First-principles data

When ordered In₁.₅Ga₁.₅NPAs (space group P1) is calculated with GGA-PBEsol, the empirical Vickers hardness estimate is 6.085 GPa, the isotropic aggregate VP is 4.964 km s⁻¹, the transverse sound velocity vt of the polycrystalline aggregate is 2.692 km s⁻¹ and the θD^el is 330.9 K.
When LiC₂O₂ (space group C2/m) is calculated with HSE (remark: without LO-TO splitting), the highest phonon wavenumber at q = 0 (without LO–TO splitting) is 1903 1/cm.
When Ba₂CaCl₆ (space group P6̄2m) is calculated with GGA-PBEsol (remark: without LO-TO splitting), the highest phonon wavenumber at q = 0 (without LO–TO splitting) is 235 1/cm.
We ran r²SCAN on B₂PSb (space group R3m) (uniaxially strained by -1% along [112̄0]) and found that its a-axis lattice constant is 3.470 angstrom, its c is 34.10 angstrom, its mass density is 4.915 g/cm³, its nearest-neighbor distance averaged over all atoms is 2.047 angstrom, its distance from antimony to the closest atom in its first coordination shell is 2.167 angstrom and its distance from Sb to its farthest first-shell neighbor is 2.293 angstrom.
We ran HSE on LuRuIrGa₂ (space group I4̄m2) and found that its minimum optical phonon frequency ω_min at the Γ point (imaginary modes negative) is 40.16 1/cm.
When Ru2CuAl3 (space group P3m1) is calculated with GGA-PBEsol, the bulk resistivity at room temperature is 49 uOhm cm.
We ran PET-OMat-S (machine-learned potential) on Pd4Se (space group P-421c) (-3% biaxial strain in the (001) plane) (remark: without LO-TO splitting) and found that its highest phonon wavenumber at q = 0 (without LO–TO splitting) is 226 1/cm.
We ran r2SCAN+rVV10 on Hf₂PtS₂Se₄ (space group P3m1) and found that its bulk modulus B is 40 GPa.
We ran r²SCAN on HfPt2In (space group P4/mmm) and found that its minimum optical phonon frequency ω_min at the Γ point (imaginary modes negative) is 52.76 1/cm.
We ran GGA-PBEsol on Pt2P3N (space group P21) (-4.5% uniaxial strain along [010]) and found that its calculated electronic band gap is 0.3 eV.
We ran optPBE-vdW on ScZrRuCo (space group P4mm) and found that its elastic stiffness c13 is 81.54 GPa, its elastic stiffness c33 is 257.7 GPa, its elastic stiffness c44 is 50.24 GPa, its Poisson's ratio νH in the Hill approximation is 0.304, its isotropic aggregate VP is 5.593 km s⁻¹ and its transverse sound velocity vt of the polycrystalline aggregate is 2.968 km s⁻¹.
When La₆Al₃Zn₂Cd (space group Cmmm) is calculated with r²SCAN, the atomic volume is 28 Å³ per atom.
We ran GGA-PBEsol on NaYBi₂O₆ (space group R3) and found that its atomic volume is 15 Å³ per atom.
We ran GGA-PBEsol on Ga₇P₃As₂Sb₂ (space group R3m) ([112̄0]–[0001] shear strain: +2.4%) (remark: without LO-TO splitting) and found that its highest phonon wavenumber at q = 0 (without LO–TO splitting) is 360 1/cm.
We ran GGA-PBEsol on YRhH6 (space group R-3m) and found that its bulk modulus B is 84 GPa.
We ran r2SCAN+D3(BJ) on 2H-niobium disulfide ((0001) plane strained biaxially by +1.2%) and found that its atomic volume is 20 Å³ per atom.
When Sr₂Au₃Si (space group R3̄m) is calculated with LDA (remark: doubtful: it includes the strain energy of another functional's geometry), the formation energy is -0.6 eV/atom.
We ran SCAN+rVV10 on ZrW₂S₅Se (space group Cm) (at 4.5 GPa) and found that its calculated electronic band gap is 0.0 eV.
When LiBa2CuAs2 (space group P-6m2) is calculated with HSE (remark: doubtful: it includes the strain energy of another functional's geometry), the formation energy is -1.0 eV/atom.
We ran TASK on ordered VCoSi₀.₂₅Ge₀.₇₅ (space group P4̄3m) and found that its hole effective mass (harmonic mean over directions) is 1.284 m_e.
When AgBiF₄ (space group P4/mmm) is calculated with LDA (remark: doubtful), the hole effective mass (harmonic mean over directions) is 4.025 m_e.
When Ga3AlAsSb3 (space group Pmm2) is calculated with SCAN0, the calculated electronic band gap is 1.5 eV.
We ran r²SCAN on ordered Ga₀.₂Al₀.₈Sb (space group R3m) and found that its formation energy is -0.3 eV/atom.
When ordered Ba₀.₅Sr₀.₅PtGe₃ (space group Amm2) is calculated with r²SCAN, the mass density is 8.251 g/cm³, the nearest-neighbor distance averaged over all atoms is 2.685 angstrom, the c is 10.17 angstrom, the average distance between Ba and its 17 nearest neighbours is 3.455 angstrom and the average distance between Sr and its 17 nearest neighbours is 3.445 angstrom.
When SrRhSn (space group P4/nmm) (uniaxially strained by +2% along [110]) is calculated with MACE-MPA-0 (machine-learned potential) (remark: without LO-TO splitting), the highest phonon wavenumber at q = 0 (without LO–TO splitting) is 162 1/cm.
We ran GGA-PBEsol on ordered IrAl₀.₅Ga₀.₅ (space group Fm3̄m) and found that its bulk resistivity at room temperature is 8 uOhm cm.
We ran r2SCAN+D3(BJ) on Al₂Si (space group P3̄m1) and found that its mass density is 2.486 g/cm³, its nearest-neighbor distance averaged over all atoms is 2.521 angstrom, its a-axis lattice constant is 3.773 angstrom, its c is 4.447 angstrom and its average distance from the Si site to its 6 nearest neighbors is 2.521 angstrom.
We ran MACE-MPA-0 (machine-learned potential) on CaAuIn₂ (space group Cmcm) and found that its frequency of the highest optical mode at Γ in the computed cell is 149.2 1/cm.
When Fe2RuZn3 (space group P4/mmm) is calculated with r²SCAN (remark: without LO-TO splitting), the highest phonon wavenumber at q = 0 (without LO–TO splitting) is 253 1/cm.
When FeCo₄Pd (space group P2/m) is calculated with PET-OMat-S (machine-learned potential), the formation energy is 0.0 eV/atom.
We ran r²SCAN on Ca₆HfSe₅S₃ (space group Fmm2) and found that its atomic volume is 26 Å³ per atom.
When BaLaNi2As2 (space group P-3m1) is calculated with GGA-PBEsol (remark: doubtful), the ħω_p,c is 0.787 eV.